Crystal; System; Theory; Remark; Enthalpy at 298 K with respect to the infinitely separated reactants [kJ mol⁻¹]
reactant-complex minimum on the gas-phase potential energy surface for the addition MoO2Br2 + HCHO → Mo(HCOO)(OH)Br2; singlet spin state; PBE0-D3(BJ)//ωB97X-D3(BJ); not checked against measurements; -27.0
reactant complex of the gas-phase oxidative addition Ru(dmbd)(CO)2 + CH3CH2I → Ru(C2H5)(dmbd)I(CO)2; "singlet; dmbd: 2,3-dimethylbutadiene"; PBE0-D3(BJ)//ωB97X-D3(BJ); not checked against measurements; -91.1
an intermediate of the gas-phase ligand exchange RhCp(CO)2 + Al(CH3)3 → Rh(CH3)(CO)2 + Al(CH3)2Cp; singlet, with both the old and the new bonds, off the path; ωB97M-V//ωB97X-D3(BJ); not checked against measurements; 18.8
post-reaction complex for the gas-phase ligand metathesis AlF3 + AlI3 → AlF2I + AlFI2; singlet spin state; ωB97M-V//ωB97X-D3(BJ); not checked against measurements; -181.4
the product complex of the gas-phase ligand exchange MoO2Br2 + Al(CH3)3 → MoO2(CH3)Br + Al(CH3)2Br; singlet; PW6B95-D3(BJ)//ωB97X-D3(BJ); not checked against measurements; -143.2
reactant complex (RC) of the oxidative addition Ru(CH2CHCHCH2)(CO)2(g) + HCl(g) → RuH(CH2CHCHCH2)Cl(CO)2(g); singlet spin state; ωB97M-V//ωB97X-D3(BJ); not checked against measurements; -42.7
initial complex of TaF5 with Al(CH3)2Cl on the gas-phase ligand-exchange pathway to TaClF4 + Al(CH3)2F; singlet spin state; r2SCAN-D4//ωB97X-D3(BJ); not checked against measurements; -99.0
product complex of the gas-phase ligand exchange Ni(tmeda)Cl2 + AlH3 → NiH(tmeda)Cl + AlH2Cl; "triplet; tmeda: tetramethylethylenediamine"; r2SCAN-D4//ωB97X-D3(BJ); not checked against measurements; -165.8
reactant complex of the gas-phase oxidative addition Rh(C2H4)Cp + SiH2Cl2 → RhH(SiHCl2)(C2H4)Cp; singlet spin state; PBE0-D3(BJ)//ωB97X-D3(BJ); not checked against measurements; -69.3
reactant complex of the gas-phase reaction Al(CH3CH(CH3)O)(CH3)2 + Si(NH2)4 → Al(NHSi(NH2)3)(CH3CH(CH3)O)(CH3) + CH4; "singlet; second reactant: a molecular model of an amino group; surface modeled: silicon nitride"; r2SCAN-D4//ωB97X-D3(BJ); not checked against measurements; -119.9
initial complex of SiHCl3 with AlI3 on the gas-phase ligand-exchange pathway to SiCl3I + AlHI2; singlet spin state; PBE0-D3(BJ)//ωB97X-D3(BJ); not checked against measurements; -31.8
the product complex of the gas-phase reaction Al(CH3CH(CH3)O)(CH3)2 + Si(OH)(CH3)(OSiH3)2 → Al(OSi(CH3)(OSiH3)2)(CH3)2 + CH3CH(CH3)OH; "singlet; second reactant: a molecular model of a silanol beside a methyl; surface modeled: a low-k organosilicate"; PBE0-D3(BJ)//ωB97X-D3(BJ); not checked against measurements; -150.0
intermediate of the gas-phase ligand exchange Al(CH3CH(CH3)O)(CH3)2 + AlH3 → AlH(CH3)2 + AlH2(CH3CH(CH3)O); singlet, both breaking and forming bonds present; ωB97M-V//ωB97X-D3(BJ); not checked against measurements; -188.3
reactant complex (RC) of the oxidative addition RhCl(CO)(g) + CH4(g) → RhH(CH3)Cl(CO)(g); triplet multiplicity; PBE0-D3(BJ)//ωB97X-D3(BJ); "not checked against measurements; a structure keeps a stray imaginary mode"; -10.0
the reactant complex of the gas-phase reaction Si(CH3)3(NHSi(CH3)3) + HOSiH2OSiH2OH → Si(CH3)3(OSiH2OSiH2OH) + Si(CH3)3(NH2); "singlet; path: proton relay through the neighboring OH; second reactant: a molecular model of a pair of neighbouring silanols; surface modeled: silica"; r2SCAN-D4//ωB97X-D3(BJ); not checked against measurements; -48.4
reactant complex of the gas-phase abstraction Ru(acac)2(CO)2 + H → Ru(CH3C(O)CHC(CH2)O)(acac)(CO)2 + H2; "doublet; acac: acetylacetonate"; r2SCAN-D4//ωB97X-D3(BJ); not checked against measurements; -1.8